Task: estimate the harmonic transition-state theory on rev-vdW-DF2 result for the elementary step SiH2Cl2* → SiHCl2* + H* on the Pt-precovered (17.7 per nm²) Si-terminated PtSi(011) surface, axes b < a < c (surface cell area 1.58 nm²) (remark: this method missed its lab check on clean surfaces' barriers; an adsorbed state may be short-lived).
Answer: log10 of the backward rate constant in s⁻¹ (300 °C, per site at unit coverages) 1.3

Task: estimate the r2SCAN+rVV10 result for the etch step *PdCl + *Cl → PdCl2(g) (the Pd is an adatom, and takes Cl from the terrace) on Pd(111) with a terrace Cl coverage of 3.8 nm⁻² (1.05 nm² surface cell) (remark: not checked against measurements; r2SCAN+rVV10's magnetism here may be an artefact).
Answer: reaction energy (to the adsorbed products, before desorption) -0.46 eV and reaction energy (to the adsorbed product in its lowest form found) -0.68 eV

Q: What does optB88-vdW//rev-vdW-DF2 give for the elementary step *CH3NH → *CH2NH + *H on tetragonal-phase MoSi2(110) with mixed Mo/Si termination (remark: not checked against measurements)?
A: The reaction energy (each species adsorbed separately) is 0.03 eV.

Q: What does r2SCAN+rVV10//rev-vdW-DF2 give for the reaction chd* → cyclo[CH2CHCHCHCHCH]* + H* on Ru(0001) precovered with 1.3 dmbd per nm² (1.59 nm² cell, chd: 1,3-cyclohexadiene, dmbd: 2,3-dimethylbutadiene) (remark: the same calculation in rev-vdW-DF2 missed its lab check on clean surfaces' barriers; any barrier to entering the layer is left out)?
A: The energy of the transition state relative to the gas-phase reactant is -2.49 eV.

Q: What does HSE06 on r2SCAN geometries give for an In atom (bonded to 6 O; 2.70 Å from the defect) at an O vacancy holding two H (charge +2; as one H on metal and a hydroxyl; the missing O was bonded to 2 Ga and 1 Zn; nearest metals Ga at 1.8 Å, Zn at 1.9 Å, Ga at 2.8 Å, Ga at 3.2 Å and In at 3.5 Å) in amorphous multicomponent oxide with In, Ga and Zn cations in a mole ratio of 10:1:1 (remark: such values missed their lab check, which had only other elements; a learned potential made the glass)?
A: The quadrupole coupling C_Q of ¹¹⁵In is -397 MHz.

Task: estimate the r2SCAN + Kubo-Greenwood on PBEsol geometries result for Ir72Ta18N10 (amorphous) (melt-quenched, frozen ions) (remark: this method missed its lab check on glasses; a learned potential made the glass).
Answer: residual resistivity 134 μΩ cm

Q: What does HSE06 ΔSCF on r2SCAN geometries give for an In atom (neighbours O at 2.12, 2.15, 2.20 and 2.23 Å; H at 1.85 Å; nearest metal In at 3.30 Å; 1.85 Å from the defect) at an O vacancy holding one H (charge +1; as H on metal; the missing O was bonded to 2 In and 2 Ga; nearest metals Ga at 2.1 Å, In at 2.2 Å, Ga at 2.4 Å, In at 2.9 Å and In at 3.4 Å) in In-Ga-O in the amorphous phase (In:Ga at. ratio 1:1) (remark: not checked against measurements; a learned potential made the glass; the structure isn't a minimum in HSE06; without the cell's charged background, about 0.2 eV higher per unit of positive charge)?
A: The core-level In 3d binding-energy shift (relative to its element's mean in the defect-free film) is 0.56 eV.

Task: estimate the HSE06 ΔSCF on r2SCAN geometries result for the Au_Mg defect in Mg1 O1 (Fm-3m) (charge -1, atom: O with 5 Mg at 1.93 to 2.11 Å and 1 Au at 2.35 Å, 2.3 Å from the defect) (remark: such values missed their lab check).
Answer: core-level O 1s binding-energy shift (relative to the perfect crystal) -1.06 eV

Task: estimate the PBEsol on r2SCAN+rVV10 geometries result for a shorted thin-film capacitor of wurtzite-structured Zn0.67Mg0.33O(0001) with N-terminated ZrN(111) as top and bottom electrodes (single-domain film of 8 cation layers, zigzag-chain ordering of the minority cation, abrupt interfaces, rocksalt ZrN coherently strained to the film) (remark: the same calculation in r2SCAN+rVV10 missed its lab check; an electrode reconstructed; a band edge is near the Fermi level in r2SCAN+rVV10, so carriers may spill into the film; includes any change in the interface's bonding).
Answer: change in the electron barrier on polarization switching (pointing away from the electrode minus toward it) 0.57 eV

Q: What does r²SCAN give for vacant O site near the boundary between non-crystalline La2O3 and non-crystalline HfO2 (distance to interface 1 = 4.3 Å, in a-HfO2, Hf coordination number 3, EF − E_VBM(a-La2O3) = 0, μ from the O2 molecule) (remark: one site in one model; not checked against measurements)?
A: The formation energy (charge +1) is 4.40 eV and the formation energy (charge 0) is 6.92 eV.

Task: estimate the r2SCAN-D4/SMD//B3LYP-D4 result for the SiHF3 + HOCl reaction yielding HCl + SiF3(OH) in water (non-ionized species at 1 mol·L⁻¹ in pure water, solvent not modeled explicitly) (remark: checked against only a few measurements).
Answer: Gibbs energy of reaction at 25 °C -360.6 kJ/mol

Q: What does RPBE give for a Ga dangling bond (backed by three N) near the interface of SiO2 on the polar faces of GaN (0.7 Å into the GaN from interface 1, the Ga face, (0001), of GaN against SiO2, total charge 0, reaction: among the atoms of Ga-H + NH3, a step that breaks Ga-H and N-H and forms Ga-N and H-H) (remark: one path at one site in one model; not checked against measurements)?
A: The reaction energy (final less initial state) is 1.18 eV.

Q: What does r²SCAN give for a Ga atom (bonded to 4 O; to 5 O without the defect; 2.37 Å from the defect) at an O vacancy (charge +2; the missing O was bonded to 1 In, 2 Ga and 1 Zn; nearest metals Zn at 2.2 Å, Ga at 2.3 Å, Ga at 2.4 Å, In at 2.5 Å and Zn at 3.4 Å) in amorphous multicomponent oxide with In, Ga and Zn cations in a mole ratio of 3:1:2 (remark: such values missed their lab check; a learned potential made the glass)?
A: The quadrupole coupling C_Q of ⁷¹Ga is -18.7 MHz and the field-gradient asymmetry η is 0.52.

Q: What does r2SCAN on HSE06 geometries give for the Mn_Ga defect in monoclinic Ga2O3 (charge -1, spin 5/2, on the Ga site with 6 O at a mean 2.00 Å, about Cs symmetry, nucleus: O with 3 Ga at 1.84 to 2.03 Å and 1 Mn at 2.25 Å, 2.25 Å from the atom with the most spin, mean of 3 alike)?
A: The quadrupole coupling eQVzz/h of ¹⁷O is 3.62 MHz and the net spin on the atom (in its Voronoi cell) is 0.048 electrons.

Q: What does r²SCAN give for C_Al-V_Al in alpha-Al2O3 (R-3c) (charge +3, C3 symmetry, local vibrational mode: the highest of 2, 2-fold degenerate) (remark: its lab check passed, but had no case like this; the ground state's spin is unsure)?
A: The harmonic wavenumber is 1466 cm-1, the harmonic wavenumber (from the fewer displacements used to compare functionals) is 1468 cm-1 and the harmonic wavenumber (¹³C in place of ¹²C at the defect's C) is 1423 cm-1.

Q: What does r²SCAN give for In hopping between interstitial positions in N1 V2 (P-31m)?
A: The Bader charge of In (in the lowest state) is -0.78 e, the magnetic moment of In (in the lowest state) is 0 μB, the relaxation volume (in the lowest state) is 24.0 Å³ and the shortest In-V distance (in the lowest state) is 2.37 Å.

Task: estimate the ωB97X-D3(BJ) result for the product complex of the gas-phase ligand exchange GeH4 + Al(N(CH3)2)3 → GeH3N(CH3)2 + AlH(N(CH3)2)2 (singlet).
Answer: entropy at 298 K and 1 bar relative to the separated reactants -154.6 J/(mol K), Ge-N distance (additional bond between the two reactants) 2.80 Å, Ge-N Mayer bond order (additional bond between the two reactants) 0.13 and total Hirshfeld charge on the first reactant's atoms -0.01 e

Task: estimate the r²SCAN result for an In atom (bonded to 5 O; 3.80 Å from the defect) at interstitial H (charge -1; as H on metal; nearest metals In at 1.8 Å, In at 1.8 Å, Ga at 3.0 Å, Ga at 3.1 Å and In at 3.3 Å) in In-Ga-O in the amorphous phase (In:Ga at. ratio 2:1) (remark: such values missed their lab check, which had only other elements; a learned potential made the glass; usually not the lowest form at this charge; the sign means little, as η is near 1).
Answer: quadrupole coupling C_Q of ¹¹⁵In -284 MHz and field-gradient asymmetry η 0.93

Task: estimate the ωB97M-V/C-PCM//B3LYP-D4 result for neutral In–O bond hydrolysis in In(OH)2(H2O)–OIn(OH)2(H2O) (In2O3 cluster model) in water (3 extra explicit H2O, pure water, hydrolysis reaction) (remark: this method missed its lab check; includes the metal's uptake of water; the metal may hold too few waters; forms with a further bridge, which can be much lower, were left out).
Answer: Gibbs energy of the reactant complex relative to the separated reactants (25 °C) -73.4 kJ/mol, Gibbs energy of the transition state relative to the separated reactants (In-O breaks, 25 °C) -41.1 kJ/mol and Gibbs energy of the product complex relative to the separated reactants (25 °C) -40.6 kJ/mol

Task: estimate the LDA result for Si,Sn-codoped polar orthorhombic ZrO2 (Pca2₁) with 3.12% Si and 3.12% Sn on the cation sites (fully relaxed Zr30SiSnO64 supercell, one special quasi-random structure) (remark: not checked against measurements).
Answer: mean optical permittivity 5.43

Q: What does r²SCAN give for Al on Y's site next to Al on Y's site in cubic Y2O3 (Ia-3) (charge 0, on the Y site with 6 O at 2.25 to 2.33 Å and the Y site with 6 O at 2.28 Å, atom: Al with 4 O at 1.82 to 1.89 Å, part of the defect)?
A: The Bader charge of Al (ground state) is 2.48 e.

Q: What does r2SCAN ΔSCF give for an O atom (bonded to 5 Al at 1.97 to 2.13 Å; 4.7 Å into the amorphous Al2O3 from the electrode's outer plane) in a stack of metal-insulator-metal structure with Pt(111) electrodes and an amorphous Al2O3 dielectric (remark: atoms' shifts narrowly missed their lab check; one small model of the interface; the oxide's binding energies are probably too high)?
A: The core-level O 1s binding energy (from the Fermi level, calibrated to one measured line) is 530.84 eV.

Q: What does PBE0-D3(BJ)/SMD//B3LYP-D4 give for aqueous OH⁻ attack on the Si-H bond of Si(SiH3)2(OH)-H, a cluster model of silicon, in the presence of N(CH3)4⁺ (reactants plus 3 explicit H2O, preformed etchant complex conc. 1 M, associative mechanism) (remark: this method missed its lab check; in ωB97M-V/SMD it lies below a neighboring minimum, so is no barrier from that side)?
A: The Gibbs energy of the third transition state relative to the separated reactants (H transfer, 25 °C) is 8.9 kJ/mol.

Task: estimate the r²SCAN result for an O atom (bonded to 3 Ga; to 2 Ga and 2 Zn without the defect; 1.74 Å from the defect) at an O vacancy (charge +2; the missing O was bonded to 3 Ga; nearest metals Ga at 2.0 Å, Ga at 2.5 Å, Ga at 3.1 Å, Ga at 3.5 Å and Ga at 3.5 Å) in Ga-Zn-O in the amorphous phase (Ga:Zn at. ratio 2:1) (remark: not checked against measurements; a learned potential made the glass; without the cell's charged background, about 0.2 eV higher per unit of positive charge; with the core hole its sign may differ).
Answer: initial-state O 1s binding-energy shift (relative to its element's mean in the defect-free film) 0.10 eV and initial-state O 1s binding-energy shift (relative to the same atom without the defect) 0.15 eV

Task: estimate the HSE result for vanadium replacing Al in MgAl2O4 spinel (remark: this method missed its lab check on levels).
Answer: zero phonon line (electron capture at charge +1) 4.45 eV, relaxation energy (electron capture at charge +1) 1.23 eV, mean phonon energy (electron capture at charge +1) 91 meV, lower bound on the Huang Rhys factor (electron capture at charge +1) 13.5, classical barrier to nonradiative capture (electron capture at charge +1) 2.10 eV and emission peak if radiative (electron capture at charge +1) 3.22 eV

Q: What does optB86b-vdW on r2SCAN geometries give for rhenium impurity atoms dissolved in Ir1 O2 (P4_2/mnm) (rich limits from the elemental reference phases or the onset of spontaneous vacancy formation, neglecting secondary compound phases) (remark: not checked against measurements)?
A: The equilibrium activation energy of diffusion as an interstitial, from its most stable site (Ir-rich) is 6.70 eV and the equilibrium activation energy of diffusion as an interstitial, from its most stable site (O-rich) is 9.53 eV.

Task: estimate the r2SCAN ΔSCF on r2SCAN+rVV10 geometries result for an N atom (in C2H6N; bonded to 2 C, and to Zr of the surface; N-C 1.44 to 1.45 Å, N-surface Zr 2.09 Å) of the adsorbed product of the step Hf(NMe2)3* → Hf(NMe2)2* + NMe2* (earlier: Hf(NMe2)4 dissociates at its bond to NMe2) on bare m-ZrO2(-111) surface (adsorbed at an areal density of 0.75/nm²) (remark: its lab check passed, but had no case like this; the product may have lower forms).
Answer: core-level N 1s binding energy (from the vacuum level of the adsorbate-free surface, calibrated to one measured line) 402.06 eV

Q: What does rev-vdW-DF2 give for the reaction Cu(Cp)* → Cu* + (Cp)* on Cu(111) (remark: this method puts whole depositions too far uphill)?
A: The reaction energy (each species adsorbed separately) is 0.18 eV.

Task: estimate the LC-ωPBE-D3(BJ)/SMD//B3LYP-D4 result for the Si(SiH3)F2-H + H2O2 + HF reaction in water oxidizing the Si-H bond (silicon cluster model) (stepwise oxidation mechanism, with 3 additional explicit waters, etchant as a preformed complex at 1 M) (remark: this method missed its lab check).
Answer: Gibbs energy barrier at 25 °C (largest rise from the reactants or any minimum reached first) 95.9 kJ/mol and log10 of the Eyring rate per bond in s⁻¹ (25 °C, 1 mol/L of preassociated etchant) -4.0

Task: estimate the r2SCAN with semicore states result for an O atom (bonded to 2 In and 1 Ga at 1.87 to 2.24 Å) in In-Ga-O in the amorphous phase (In:Ga at. ratio 3:1) (non-defective cell, melt-quench realization 6) (remark: such values missed their lab check; a learned potential made the glass).
Answer: quadrupole coupling C_Q of ¹⁷O 4.13 MHz

Task: estimate the r2SCAN with half a core hole result for an O atom (neighbours Zn at 1.98 Å (which has 4 O), In at 2.15 Å (5 O), In at 2.16 Å (5 O), Zn at 2.20 Å (5 O)) in amorphous In-Zn oxide (In:Zn = 1:1) (defect-free, quenched sample 6, 1 eV broadening, energy scale calibrated to ZnO's measured peak) (remark: such values missed their lab check; a learned potential made the glass).
Answer: onset of the O K-edge absorption (where the cross-section reaches 0.25 Mb) 530.96 eV, centroid of the O K-edge absorption (over 528 to 548 eV) 538.46 eV, peak energy of the O K-edge absorption (1st of 3 peaks) 534.2 eV, peak energy of the O K-edge absorption (2nd of 3 peaks) 537.6 eV and peak energy of the O K-edge absorption (3rd of 3 peaks) 545.8 eV

Q: What does HSE06-D3(BJ)//r2SCAN+rVV10 with a ωB97M-V cluster correction give for the etch step (*Si)3Si(OH) + HBr(g) → (*Si)3SiBr + H2O(g) (HBr replacing OH) on OH-terminated Si(111) (one OH per top-layer Si) (1.15 nm² surface cell) (remark: r2SCAN+rVV10 missed its lab check on barriers; a higher saddle may lie on the way; the saddle covers only a later part of the step)?
A: The activation barrier (from the adsorbed state) is 0.54 eV.